Relaxed structures from a DFT study of an O vacancy near the interface of GeO2 on Ge(001)

They can include metastable forms and reference structures, such as a clean host or a free molecule. Learned potentials proposed many of the starting structures, and made any amorphous part.

A reaction's end (FGe124H7O62), relaxed in r2SCAN:
194
Lattice="11.3532 0 0 0 11.3532 0 0.4811 -0.3806 28.5721" pbc="T T T"
O 4.986 4.837 0.111
H 4.325 9.3 0.053
O 5.777 0.56 0.573
O 3.155 2.815 0.823
O 8.577 8.224 0.781
H 11.137 5.41 0.992
Ge 7.201 1.352 1.31
Ge 2.027 7.424 1.285
Ge 9.76 9.466 1.313
Ge 1.972 1.639 1.461
Ge 4.272 4.02 1.513
Ge 10.176 4.349 1.527
Ge 3.855 9.165 1.484
Ge 7.448 7.108 1.649
Ge 0.192 8.387 2.655
Ge 3.054 11.169 2.72
Ge 8.597 11.179 2.65
Ge 0.176 2.744 2.759
Ge 5.913 2.78 2.825
Ge 2.939 5.625 2.75
Ge 5.731 8.35 2.851
Ge 8.74 5.592 3.019
Ge 10.067 1.253 4.089
Ge 4.494 1.248 4.162
Ge 1.548 4.189 4.198
Ge 7.183 9.85 4.173
Ge 1.52 9.866 4.15
Ge 7.26 4.16 4.309
Ge 4.395 6.901 4.274
Ge 10.214 7.038 4.264
Ge 3.022 2.715 5.533
Ge 8.706 2.682 5.6
Ge 2.959 8.412 5.581
Ge 8.677 8.448 5.569
Ge 0.112 11.243 5.589
Ge 5.814 5.536 5.707
Ge 0.198 5.576 5.686
Ge 5.855 11.248 5.663
Ge 1.574 1.317 6.965
Ge 10.102 4.128 7.031
Ge 7.273 7.016 7.009
Ge 4.399 9.813 7.017
Ge 10.067 9.835 7.044
Ge 7.287 1.303 7.061
Ge 4.398 4.093 7.064
Ge 1.605 6.996 7.075
Ge 2.981 -0.102 8.402
Ge 0.185 2.716 8.431
Ge 8.67 5.572 8.412
Ge 5.841 8.409 8.437
Ge 8.681 -0.108 8.491
Ge 5.849 2.706 8.466
Ge 3.011 5.554 8.478
Ge 0.143 8.4 8.451
Ge 7.266 4.17 9.845
Ge 1.585 9.827 9.834
Ge 4.401 1.29 9.854
Ge 10.13 1.312 9.877
Ge 1.582 4.122 9.881
Ge 4.451 6.978 9.873
Ge 10.072 6.968 9.867
Ge 7.239 9.824 9.888
Ge 8.712 2.779 11.244
Ge 0.193 -0.131 11.276
Ge 5.792 -0.118 11.289
Ge 3.02 2.713 11.303
Ge 5.85 5.549 11.294
Ge 11.493 5.534 11.268
Ge 3.02 8.424 11.251
Ge 8.655 8.391 11.295
Ge 7.23 1.387 12.589
Ge 1.591 6.972 12.607
Ge 1.625 1.253 12.713
Ge 4.437 4.144 12.736
Ge 7.229 6.973 12.73
Ge 10.12 9.805 12.679
Ge 10.107 4.139 12.752
Ge 4.384 9.831 12.752
Ge 8.646 -0.033 13.93
Ge 5.878 2.725 14.148
Ge 11.57 2.66 14.107
Ge 2.967 5.587 14.076
Ge 11.571 8.342 14.066
Ge 2.994 -0.126 14.247
Ge 8.679 5.598 14.15
Ge 5.772 8.377 14.152
Ge 7.301 9.866 15.336
Ge 10.085 1.233 15.45
Ge 1.626 4.116 15.494
Ge 10.17 6.966 15.541
Ge 4.522 1.274 15.627
Ge 7.275 4.185 15.583
Ge 4.259 7.015 15.614
Ge 1.527 9.735 15.627
Ge 9.147 8.93 16.588
Ge 8.977 2.92 16.81
Ge 10.926 10.7 16.753
Ge 6.022 -0.191 16.922
Ge 3.362 3.047 16.899
Ge 11.37 5.299 16.879
Ge 5.641 5.489 16.892
Ge 2.913 8.435 17.236
F 2.423 0.194 17.366
O 10.143 4.115 17.366
O 4.505 4.271 17.515
H 6.92 0.655 17.824
H 2.856 0.197 18.246
H 0.642 5.73 18.186
O 6.28 6.483 18.226
O 8.341 8.742 18.169
O 11.128 -0.088 18.437
O 8.497 2.195 18.364
O 2.67 2.483 18.43
Ge 4.67 9.735 18.383
O 2.005 7.655 18.62
O 3.781 11.04 19.314
O 10.594 7.418 19.402
O 6.742 3.963 19.578
Ge 9.132 8.372 19.684
O 5.434 8.792 19.68
Ge 8.249 3.073 19.846
Ge 6.29 7.266 19.792
Ge 0.823 8.157 19.843
Ge 11.271 10.405 19.959
Ge 2.653 3.067 20.061
O 9.608 4.087 20.243
O 1.101 3.801 20.31
O 3.839 4.307 20.319
O 7.88 7.502 20.505
O 9.649 9.857 20.466
Ge 5.512 4.461 20.746
O 0.594 0.225 21.042
Ge 3.933 0.295 20.964
O 5.63 6.181 21.013
O 2.916 1.696 21.118
O 8.025 1.941 21.153
O 5.597 0.715 21.273
Ge 11.002 3.846 21.269
O 1.212 7.54 21.456
O 3.465 10.292 21.94
Ge 6.559 1.928 22.097
O 5.848 3.528 22.186
O 10.789 2.479 22.312
O 10.997 5.239 22.282
Ge 11.437 0.887 22.575
O 5.664 8.454 22.575
Ge 0.429 6.693 22.783
O 10.2 -0.154 23.187
Ge 4.413 9.537 23.201
O 10.419 7.52 23.567
O 1.407 0.926 23.714
O 6.98 1.546 23.727
O 3.41 2.899 23.681
O 7.684 6.427 23.688
Ge 6.106 7.203 23.755
O 1.704 6.292 23.921
O 4.662 6.175 23.96
H 3.914 3.607 24.101
O 3.22 8.669 24.129
O 5.045 10.87 24.139
Ge 6.598 0.111 24.636
Ge 2.099 2.248 24.624
Ge 9.22 6.717 24.592
Ge 3.187 6.976 24.566
O 7.962 10.376 24.551
Ge 9.583 -0.298 24.821
O 0.88 3.485 24.814
O 9.992 5.242 25.136
O 6.035 8.261 25.167
H 9.582 0.999 25.605
O 10.451 9.756 25.583
Ge 11.217 4.302 25.963
O 8.728 7.631 26.016
O 2.762 1.581 26.097
O 6.47 0.668 26.29
O 3.107 6.743 26.299
Ge 7.089 8.01 26.525
O 1.684 10.216 26.454
O 10.376 3.005 26.803
O 0.461 7.729 26.918
Ge 11.528 9.448 26.893
Ge 2.651 0.158 27.09
O 0.895 5.088 27.152
O 6.385 6.597 27.265
Ge 1.741 6.623 27.421
O 4.206 10.771 27.412
O 6.911 9.449 27.504
Ge 5.944 10.933 27.542
O 8.097 4.332 27.657
Ge 9.343 3.214 28.216
Ge 6.937 5.408 28.434
O 10.82 9.918 28.427
O 1.787 0.596 28.544
O 8.602 1.635 28.516

A reaction's end (FGe124H7O62), relaxed in r2SCAN:
194
Lattice="11.3532 0 0 0 11.3532 0 0.4811 -0.3806 28.5721" pbc="T T T"
O 5.019 4.849 0.097
H 4.39 9.26 0.056
O 5.814 0.566 0.592
O 3.181 2.837 0.81
O 8.579 8.231 0.783
H 11.169 5.43 1.037
Ge 7.235 1.381 1.306
Ge 2.033 7.446 1.262
Ge 9.762 9.482 1.289
Ge 1.976 1.662 1.405
Ge 4.296 4.042 1.501
Ge 10.198 4.356 1.521
Ge 3.876 9.164 1.475
Ge 7.457 7.113 1.655
Ge 0.201 8.405 2.639
Ge 8.618 11.195 2.645
Ge 2.949 5.642 2.733
Ge 3.059 11.182 2.676
Ge 0.195 2.747 2.75
Ge 5.929 2.797 2.821
Ge 5.742 8.354 2.86
Ge 8.751 5.591 3.016
Ge 4.497 1.257 4.14
Ge 10.088 1.259 4.09
Ge 1.536 9.882 4.135
Ge 1.565 4.199 4.187
Ge 7.2 9.861 4.168
Ge 7.273 4.167 4.316
Ge 4.404 6.904 4.275
Ge 10.228 7.047 4.253
Ge 3.035 2.723 5.529
Ge 8.721 2.685 5.603
Ge 2.97 8.422 5.576
Ge 8.691 8.455 5.566
Ge 0.131 11.249 5.593
Ge 5.824 5.541 5.713
Ge 0.212 5.585 5.68
Ge 5.861 11.257 5.652
Ge 1.59 1.327 6.972
Ge 10.117 4.135 7.032
Ge 7.287 7.021 7.012
Ge 4.414 9.818 7.016
Ge 10.083 9.837 7.049
Ge 7.297 1.303 7.061
Ge 4.409 4.094 7.072
Ge 1.619 7.003 7.075
Ge 2.999 -0.097 8.406
Ge 0.195 2.724 8.441
Ge 8.683 5.575 8.418
Ge 5.855 8.412 8.443
Ge 8.69 -0.109 8.498
Ge 5.861 2.705 8.474
Ge 3.02 5.557 8.486
Ge 0.16 8.403 8.461
Ge 1.603 9.835 9.843
Ge 4.418 1.285 9.87
Ge 10.139 1.313 9.888
Ge 1.591 4.128 9.899
Ge 7.278 4.17 9.852
Ge 4.465 6.981 9.883
Ge 10.091 6.963 9.876
Ge 7.254 9.818 9.905
Ge 0.21 -0.125 11.29
Ge 5.807 -0.127 11.312
Ge 3.026 2.704 11.314
Ge 8.717 2.779 11.26
Ge 5.858 5.542 11.306
Ge 11.504 5.539 11.3
Ge 3.036 8.432 11.263
Ge 8.678 8.381 11.309
Ge 7.245 1.378 12.614
Ge 1.609 6.991 12.631
Ge 1.63 1.26 12.747
Ge 4.435 4.133 12.745
Ge 7.253 6.955 12.737
Ge 10.147 9.8 12.691
Ge 10.114 4.129 12.777
Ge 4.395 9.825 12.785
Ge 8.689 -0.037 13.943
Ge 2.976 5.586 14.086
Ge 0.245 8.36 14.111
Ge 5.856 2.697 14.161
Ge 11.579 2.667 14.154
Ge 8.681 5.573 14.181
Ge 5.809 8.362 14.154
Ge 2.992 -0.126 14.288
Ge 7.33 9.868 15.325
Ge 10.126 1.194 15.502
Ge 1.627 4.148 15.535
Ge 7.265 4.124 15.591
Ge 10.194 6.949 15.553
Ge 4.315 6.982 15.6
Ge 4.512 1.258 15.681
Ge 1.568 9.733 15.712
Ge 9.161 8.902 16.574
Ge 8.951 2.843 16.828
Ge 3.321 3.045 16.942
Ge 11.334 5.28 16.948
Ge 5.65 5.42 16.898
Ge 10.947 10.661 16.867
Ge 6.019 11.111 16.921
Ge 2.963 8.326 17.228
O 10.087 4.082 17.327
O 4.481 4.25 17.569
H 6.897 0.595 17.85
O 8.324 8.633 18.116
O 6.419 6.376 18.183
H 0.454 5.672 18.328
O 8.553 2.086 18.401
O 2.446 2.503 18.385
O 2.003 7.376 18.442
Ge 4.683 9.675 18.372
O 11.294 11.09 18.587
O 3.874 11.008 19.233
O 10.766 7.991 19.419
O 6.673 3.794 19.535
O 5.508 8.705 19.622
Ge 6.379 7.19 19.733
Ge 9.111 8.522 19.668
H 1.75 9.586 19.66
Ge 1.15 8.212 19.803
Ge 8.213 2.985 19.86
Ge 2.511 2.941 20.076
O 9.523 4.069 20.215
Ge 10.641 11.017 20.195
O 9.123 10.17 20.307
O 3.797 4.085 20.351
O 1.051 3.778 20.5
O 7.972 7.465 20.463
Ge 5.469 4.371 20.698
Ge 3.887 0.219 20.879
O 10.893 1.203 20.935
O 5.629 6.098 20.894
O 2.655 1.451 20.986
O 7.998 1.895 21.208
O 5.488 0.802 21.258
Ge 10.879 4.023 21.313
F 11.606 10.071 21.303
O 1.413 7.543 21.407
O 10.837 5.634 21.921
O 3.483 10.202 21.868
Ge 6.503 1.925 22.124
O 5.875 3.56 22.2
O 5.681 8.401 22.563
Ge 10.998 1.357 22.705
Ge 0.469 6.82 22.703
O 10.632 3.06 22.756
Ge 4.401 9.472 23.153
O 9.831 0.248 23.32
O 3.356 2.759 23.485
O 1.116 1.063 23.609
O 10.502 7.642 23.586
O 7.739 6.465 23.687
O 6.892 1.518 23.754
H 3.903 3.466 23.849
O 1.698 6.245 23.825
Ge 6.129 7.181 23.77
O 4.688 6.138 23.953
O 3.211 8.606 24.088
O 4.988 10.807 24.119
Ge 2.065 2.217 24.526
Ge 3.177 6.911 24.515
Ge 9.29 6.787 24.561
Ge 6.507 0.083 24.658
O 7.886 10.352 24.675
O 1.099 3.602 24.946
Ge 9.454 -0.22 24.973
O 10.09 5.299 25.049
O 6.036 8.243 25.173
O 10.548 9.881 25.482
H 9.387 0.949 25.928
O 2.812 1.411 25.886
Ge 11.251 4.346 25.955
O 8.779 7.697 25.99
O 3.058 6.68 26.248
O 6.359 0.682 26.296
Ge 7.128 8.038 26.509
O 1.743 10.117 26.535
O 10.374 3.032 26.736
O 11.771 7.729 26.858
Ge 11.514 9.451 26.852
Ge 2.656 0.141 27.057
O 0.811 5.135 27.234
O 6.445 6.617 27.255
Ge 1.712 6.649 27.399
O 6.923 9.468 27.501
O 4.188 10.789 27.529
O 8.138 4.363 27.643
Ge 5.932 10.937 27.574
Ge 9.382 3.237 28.185
O 1.77 0.732 28.448
Ge 6.969 5.424 28.427
O 10.767 9.92 28.371
O 8.623 1.665 28.5

A reaction's end (FGe124H7O62), relaxed in r2SCAN:
194
Lattice="11.3532 0 0 0 11.3532 0 0.4811 -0.3806 28.5721" pbc="T T T"
O 4.99 4.865 0.11
H 4.352 9.298 0.054
O 5.805 0.543 0.595
O 3.165 2.83 0.821
O 8.58 8.237 0.779
H 11.147 5.427 1.007
Ge 7.219 1.362 1.319
Ge 2.039 7.432 1.281
Ge 9.77 9.479 1.297
Ge 1.978 1.655 1.457
Ge 4.282 4.037 1.509
Ge 10.184 4.361 1.527
Ge 3.866 9.175 1.481
Ge 7.453 7.121 1.648
Ge 0.201 8.4 2.646
Ge 3.062 11.183 2.712
Ge 8.617 11.19 2.651
Ge 0.185 2.759 2.761
Ge 5.921 2.794 2.823
Ge 2.948 5.637 2.752
Ge 5.739 8.363 2.853
Ge 8.745 5.604 3.018
Ge 10.078 1.268 4.092
Ge 1.527 9.882 4.145
Ge 4.499 1.263 4.158
Ge 1.556 4.205 4.2
Ge 7.194 9.865 4.171
Ge 7.265 4.175 4.31
Ge 4.403 6.915 4.276
Ge 10.221 7.054 4.26
Ge 3.028 2.73 5.534
Ge 8.712 2.697 5.6
Ge 2.965 8.429 5.579
Ge 8.683 8.463 5.568
Ge 0.121 11.258 5.59
Ge 0.203 5.594 5.686
Ge 5.82 5.551 5.709
Ge 5.862 11.264 5.66
Ge 1.579 1.335 6.968
Ge 10.106 4.146 7.031
Ge 7.278 7.032 7.01
Ge 4.404 9.829 7.016
Ge 10.073 9.852 7.045
Ge 7.292 1.319 7.061
Ge 4.402 4.108 7.066
Ge 1.61 7.015 7.075
Ge 2.985 -0.086 8.403
Ge 0.188 2.735 8.433
Ge 8.673 5.589 8.414
Ge 5.845 8.425 8.438
Ge 8.685 -0.092 8.492
Ge 5.853 2.722 8.468
Ge 3.015 5.573 8.478
Ge 0.147 8.417 8.453
Ge 7.266 4.188 9.847
Ge 1.588 9.845 9.837
Ge 4.403 1.306 9.855
Ge 10.131 1.331 9.879
Ge 1.582 4.146 9.882
Ge 4.455 6.995 9.877
Ge 10.074 6.987 9.869
Ge 7.242 9.84 9.89
Ge 8.71 2.797 11.246
Ge 0.193 -0.113 11.28
Ge 5.793 -0.105 11.29
Ge 3.022 2.736 11.298
Ge 5.852 5.566 11.303
Ge 11.492 5.558 11.275
Ge 3.021 8.441 11.254
Ge 8.658 8.409 11.3
Ge 7.228 1.401 12.588
Ge 1.591 6.995 12.617
Ge 1.623 1.284 12.706
Ge 4.431 4.159 12.741
Ge 7.234 6.991 12.738
Ge 10.119 9.825 12.687
Ge 10.103 4.161 12.753
Ge 4.39 9.841 12.756
Ge 8.641 -0.015 13.935
Ge 5.873 2.733 14.147
Ge 11.564 2.682 14.104
Ge 2.961 5.602 14.083
Ge 11.576 8.373 14.083
Ge 2.999 -0.093 14.229
Ge 8.682 5.617 14.162
Ge 5.775 8.389 14.165
Ge 7.296 9.89 15.348
Ge 10.081 1.256 15.448
Ge 1.614 4.131 15.5
Ge 4.525 1.269 15.629
Ge 7.263 4.194 15.58
Ge 4.247 7.033 15.62
Ge 10.181 6.985 15.559
Ge 1.54 9.799 15.619
Ge 9.142 8.945 16.592
Ge 8.967 2.931 16.809
Ge 10.927 10.722 16.755
Ge 3.336 3.023 16.885
Ge 11.366 5.309 16.904
Ge 5.615 5.473 16.884
Ge 6.005 -0.191 16.953
Ge 2.906 8.486 17.214
O 10.116 4.141 17.366
O 4.481 4.246 17.503
H 6.895 0.682 17.836
H 0.633 5.714 18.221
O 6.33 6.418 18.211
O 8.31 8.768 18.16
O 11.238 -0.104 18.423
O 8.52 2.169 18.352
O 2.633 2.354 18.368
Ge 4.639 9.739 18.406
O 1.932 7.708 18.536
O 10.566 7.461 19.379
O 3.719 10.928 19.367
O 6.708 3.884 19.541
Ge 9.1 8.399 19.677
O 5.393 8.715 19.653
Ge 8.23 3.029 19.84
Ge 6.279 7.212 19.772
Ge 0.807 8.169 19.828
Ge 2.603 2.948 20.008
Ge 11.265 10.434 19.984
O 3.794 4.201 20.245
O 1.049 3.68 20.257
O 9.567 4.057 20.265
O 9.619 9.898 20.43
O 7.859 7.5 20.492
Ge 5.461 4.385 20.691
Ge 3.914 0.22 20.967
O 0.44 0.389 20.99
O 5.604 6.105 20.966
O 2.911 1.628 21.114
O 7.988 1.87 21.12
O 5.578 0.594 21.342
Ge 10.985 3.821 21.268
O 1.276 7.369 21.326
Ge 6.534 1.866 22.084
O 5.796 3.456 22.136
O 3.428 10.277 22.063
O 11.02 5.233 22.249
O 10.764 2.532 22.401
Ge 11.346 0.902 22.6
O 5.681 8.422 22.563
H 1.876 9.888 22.581
Ge 0.45 6.696 22.73
F 0.966 9.683 22.768
O 10.038 -0.044 23.209
Ge 4.482 9.509 23.265
O 10.421 7.509 23.504
O 3.395 2.837 23.647
O 1.327 0.92 23.736
O 6.98 1.545 23.724
O 7.699 6.392 23.668
Ge 6.12 7.156 23.739
O 4.67 6.138 23.942
O 1.709 6.314 23.892
H 3.905 3.549 24.049
O 3.281 8.645 24.182
O 5.072 10.854 24.195
Ge 2.078 2.231 24.611
Ge 9.242 6.714 24.555
Ge 3.2 6.941 24.564
Ge 6.612 0.141 24.68
O 7.951 10.375 24.656
O 0.929 3.525 24.834
Ge 9.579 -0.296 24.876
O 10.01 5.253 25.134
O 6.039 8.228 25.14
O 10.517 9.746 25.529
H 9.601 0.957 25.727
Ge 11.226 4.308 25.966
O 8.744 7.652 25.966
O 2.76 1.561 26.078
O 6.454 0.721 26.322
O 3.112 6.676 26.292
Ge 7.109 8.024 26.494
O 1.726 10.183 26.487
O 10.376 3.007 26.792
O 0.476 7.715 26.91
Ge 11.549 9.433 26.874
Ge 2.656 0.161 27.097
O 0.876 5.084 27.186
O 6.419 6.613 27.253
Ge 1.75 6.607 27.423
O 6.912 9.462 27.471
O 4.213 10.796 27.454
Ge 5.953 10.951 27.556
O 8.104 4.336 27.661
Ge 9.355 3.222 28.213
Ge 6.949 5.425 28.43
O 10.809 9.913 28.393
O 1.782 0.623 28.54
O 8.615 1.644 28.521

A reaction's end (FGe124H7O62), relaxed in r2SCAN:
194
Lattice="11.3532 0 0 0 11.3532 0 0.4811 -0.3806 28.5721" pbc="T T T"
H 4.292 9.313 0.048
O 4.957 4.867 0.124
O 5.771 0.542 0.542
O 3.145 2.829 0.815
O 8.578 8.219 0.776
H 11.104 5.421 0.97
Ge 7.179 1.325 1.315
Ge 2.017 7.419 1.294
Ge 9.761 9.457 1.318
Ge 1.967 1.637 1.426
Ge 4.258 4.029 1.518
Ge 10.158 4.364 1.539
Ge 3.839 9.17 1.483
Ge 7.441 7.11 1.641
Ge 0.17 2.749 2.739
Ge 0.184 8.386 2.667
Ge 3.038 11.178 2.714
Ge 8.586 11.171 2.652
Ge 5.899 2.779 2.818
Ge 2.928 5.63 2.762
Ge 5.721 8.357 2.84
Ge 8.726 5.608 3.03
Ge 10.05 1.27 4.075
Ge 4.472 1.262 4.162
Ge 1.531 4.194 4.195
Ge 1.503 9.883 4.152
Ge 7.168 9.854 4.173
Ge 7.24 4.171 4.305
Ge 4.383 6.917 4.273
Ge 10.199 7.052 4.277
Ge 3.005 2.734 5.535
Ge 8.693 2.7 5.594
Ge 2.947 8.433 5.579
Ge 8.661 8.466 5.576
Ge 11.445 11.269 5.583
Ge 0.184 5.587 5.688
Ge 5.799 5.555 5.705
Ge 5.84 11.263 5.659
Ge 1.546 1.347 6.964
Ge 10.08 4.152 7.032
Ge 7.253 7.039 7.011
Ge 4.381 9.838 7.018
Ge 10.047 9.868 7.043
Ge 7.269 1.327 7.055
Ge 4.378 4.12 7.064
Ge 1.588 7.019 7.072
Ge 2.954 -0.072 8.393
Ge 0.165 2.754 8.438
Ge 8.651 5.602 8.412
Ge 5.825 8.438 8.439
Ge 11.48 8.436 8.443
Ge 8.661 -0.074 8.494
Ge 5.831 2.735 8.461
Ge 2.995 5.586 8.481
Ge 4.365 1.327 9.838
Ge 7.241 4.206 9.841
Ge 1.566 9.86 9.833
Ge 10.107 1.351 9.881
Ge 1.558 4.169 9.891
Ge 4.433 7.014 9.878
Ge 10.049 7.015 9.856
Ge 7.215 9.863 9.891
Ge 8.685 2.824 11.244
Ge 5.745 -0.08 11.274
Ge 11.529 -0.091 11.274
Ge 3.001 2.753 11.302
Ge 5.83 5.585 11.299
Ge 11.477 5.611 11.269
Ge 8.638 8.432 11.296
Ge 3.006 8.468 11.255
Ge 7.163 1.441 12.559
Ge 1.576 7.045 12.631
Ge 1.609 1.291 12.714
Ge 4.403 4.191 12.742
Ge 10.082 4.215 12.727
Ge 7.206 7.019 12.729
Ge 10.1 9.857 12.679
Ge 4.361 9.871 12.77
Ge 8.569 0.007 13.87
Ge 11.554 2.743 14.054
Ge 2.943 5.639 14.092
Ge 8.662 5.66 14.15
Ge 11.579 8.441 14.104
Ge 5.842 2.776 14.153
Ge 5.751 8.414 14.166
Ge 2.978 -0.077 14.277
Ge 9.994 1.351 15.302
Ge 7.284 9.909 15.337
Ge 1.607 4.147 15.496
Ge 10.174 7.032 15.529
Ge 7.24 4.248 15.573
Ge 4.227 7.064 15.641
Ge 4.508 1.31 15.652
Ge 1.51 9.841 15.729
Ge 9.173 9.01 16.555
Ge 10.84 10.914 16.656
Ge 8.936 2.976 16.779
Ge 5.997 -0.174 16.931
Ge 3.326 3.069 16.927
Ge 11.34 5.334 16.862
Ge 5.618 5.526 16.909
O 10.092 4.177 17.349
Ge 2.901 8.46 17.315
O 4.485 4.29 17.52
H 6.89 0.673 17.837
O 8.427 8.721 18.145
O 10.8 0.403 18.238
H 0.612 5.74 18.181
O 6.334 6.503 18.218
O 8.446 2.243 18.315
O 2.572 2.467 18.414
Ge 4.667 9.762 18.417
O 2.107 7.574 18.725
H 0.844 9.809 18.857
O 3.807 11.044 19.301
O 10.686 7.479 19.483
O 6.745 3.987 19.55
Ge 11.255 10.744 19.614
Ge 9.224 8.461 19.675
O 5.486 8.799 19.672
Ge 8.242 3.086 19.823
Ge 6.363 7.287 19.79
Ge 2.644 3.002 20.078
Ge 0.982 7.669 20.052
O 9.635 4.041 20.273
O 3.82 4.285 20.259
O 9.793 9.994 20.284
O 1.085 3.665 20.46
O 7.958 7.594 20.497
Ge 5.492 4.456 20.707
O 0.624 0.412 20.814
Ge 3.986 0.235 20.945
O 5.682 6.174 20.98
F 1.101 9.123 21.006
O 3.045 1.683 21.142
O 8.004 1.929 21.102
O 5.652 0.624 21.305
Ge 10.951 3.659 21.37
O 1.306 6.596 21.37
O 3.521 10.252 21.953
Ge 6.553 1.909 22.07
O 5.822 3.503 22.136
O 10.622 2.249 22.326
Ge 11.496 0.751 22.461
O 10.928 4.879 22.599
O 5.706 8.388 22.574
Ge 0.464 6.331 22.9
O 10.432 10.891 23.092
Ge 4.461 9.485 23.2
O 1.489 0.891 23.569
O 10.506 7.343 23.559
O 6.975 1.551 23.709
O 3.383 2.961 23.669
O 7.727 6.366 23.697
Ge 6.152 7.153 23.765
O 4.717 6.117 24.004
O 1.752 6.145 24.072
O 3.247 8.583 24.084
H 3.91 3.599 24.165
O 5.106 10.793 24.165
O 8.04 10.368 24.415
Ge 6.665 0.081 24.59
Ge 2.104 2.19 24.562
Ge 9.258 6.637 24.615
Ge 3.243 6.917 24.61
Ge 9.689 10.973 24.682
O 0.812 3.335 24.827
O 6.09 8.237 25.156
H 9.737 0.993 25.325
O 9.993 5.194 25.279
O 10.423 9.716 25.633
O 2.796 1.497 26.01
Ge 11.251 4.221 26.007
O 8.766 7.601 26.004
O 6.58 0.601 26.26
O 3.166 6.771 26.355
O 1.703 10.157 26.442
Ge 7.13 7.977 26.521
O 10.407 2.95 26.877
O 0.468 7.675 26.927
Ge 11.546 9.4 26.898
Ge 2.683 0.108 27.045
O 0.994 5.019 27.132
O 6.417 6.557 27.236
O 4.249 10.739 27.346
Ge 1.767 6.588 27.428
O 6.938 9.402 27.516
Ge 5.986 10.897 27.506
O 8.061 4.262 27.68
Ge 9.333 3.183 28.249
Ge 6.936 5.388 28.435
O 10.875 9.885 28.446
O 1.829 0.581 28.496
O 8.622 1.594 28.549
